1. Bi3SbSe3Te3 in R3m, +4.5% shear strain between [11-20] and [1-100]: GFN1-xTB (tight binding) energy relative to the unstrained cell 3.873 meV/atom, shear stress 0.985 GPa
2. InGaO3 in R3c, (11-20)-plane biaxial strain: +0.8%: PET-MAD-S 1.6 (machine-learned potential) energy relative to the unstrained cell 1.350 meV/atom, mean in-plane stress, positive in tension 2.381 GPa
3. Fe2Ni in P-3m1, -2.4% biaxial strain in the (0001) plane: PBE (remark: doubtful) energy relative to the unstrained cell 18.48 meV/atom
4. CrSi2-type HfSn2, (0001)-plane biaxial strain: +1.2%: PBEsol (remark: doubtful) energy relative to the unstrained cell 4.530 meV/atom
5. ordered Sn0.5Si0.5C in P63mc, (0001)-plane biaxial strain: -2.4%: PBE+D3(BJ) energy relative to the unstrained cell 19.95 meV/atom, mean in-plane stress, positive in tension -10.57 GPa
6. ordered PbS0.875Se0.125 in P2/m, (001)-plane biaxial strain: -0.75%: PBEsol energy relative to the unstrained cell 0.796 meV/atom, mean in-plane stress, positive in tension -0.620 GPa
7. Hf2Ti3NbN6 in C2/m, (001)-plane biaxial strain: +2%: PET-MAD-S 1.6 (machine-learned potential) energy relative to the unstrained cell 13.02 meV/atom, mean in-plane stress, positive in tension 9.542 GPa
8. Li2PdH4 in I4/mmm, ε_biax = +3% in the (001) plane, all other strains zero: r²SCAN energy relative to the unstrained cell 3.580 meV/atom, mean in-plane stress, positive in tension 2.556 GPa
9. fcc ScH2, (001)-plane biaxial strain: +1%: PET-OMAD-S (machine-learned potential) energy relative to the unstrained cell 0.904 meV/atom, mean in-plane stress, positive in tension 1.607 GPa
10. TaTi2C2Si in P3m1, shear strain of +3% between the [1-100] and [11-20] directions: r²SCAN energy relative to the unstrained cell 4.029 meV/atom, shear stress 3.570 GPa
11. LiGaSe2 in R3m, shear strain of +2.4% between the [1-100] and [0001] directions: PET-OMAD-S (machine-learned potential) energy relative to the unstrained cell 0.429 meV/atom, shear stress 0.251 GPa
12. SbI3, freestanding sheet, under an in-plane biaxial strain of +0.8%: LDA energy relative to the unstrained cell 0.562 meV/atom, mean in-plane stress, positive in tension 0.186 N/m
13. scheelite ThGeO4, ε_biax = +1.5% in the (001) plane, all other strains zero: PET-OMat-S (machine-learned potential) energy relative to the unstrained cell 7.313 meV/atom, mean in-plane stress, positive in tension 5.819 GPa
14. orthorhombic tridymite (SiO2) in C2221, (001)-plane biaxial strain: -1%: PBEsol energy relative to the unstrained cell 0.922 meV/atom, mean in-plane stress, positive in tension -0.582 GPa
15. ordered Cd0.25Zn0.75Te in P3m1, uniaxial [0001] strain of +1.5%, laterally clamped: PBE+D4 energy relative to the unstrained cell 1.899 meV/atom, uniaxial stress, positive in tension 1.343 GPa
16. alpha-quartz GeO2 in P3121, +1.5% uniaxial deformation along [11-20]: rigid-ion Morse (force field) energy relative to the unstrained cell 0.523 meV/atom, uniaxial stress, positive in tension 0.690 GPa